Computed values

compound; symmetry; case; method; remark; EA [eV]
InSbSe3; -; sheet; HSE; doubtful; 4.9
TiGe₂O₆; No. 5; (001) surface, film thickness 17.3 Å; r2SCAN+rVV10; -; 4.5